DFT results

crystal  case  method  remark  result
interstitial H in amorphous In-Ga-Zn oxide (In:Ga:Zn = 2:3:1)  charge +1, as a hydroxyl whose O is bonded to In at 2.20 Å, In at 2.24 Å, In at 2.26 Å, with the next O 1.9 Å from H  r²SCAN  a learned potential made the glass; this method's wavenumbers just missed their lab check  calculated harmonic O-H stretch frequency 3447 cm⁻¹; O–H distance 0.980 Å; q_Bader(H) 0.60 e
single water molecule introduced into a-InGaZnO₄ (remaining whole or reacting to form two -OH groups)  charge 0, as two hydroxyls, with O bonded to Zn at 1.92 Å, In at 2.11 Å, Zn at 2.24 Å, and O bonded to Ga at 1.96 Å, Zn at 2.17 Å, Ga at 2.20 Å  r²SCAN  a learned potential made the glass  harmonic frequency of the defect's highest localized mode with the host clamped 3555 cm⁻¹; average partial charge of that oxygen from Bader analysis -1.28 e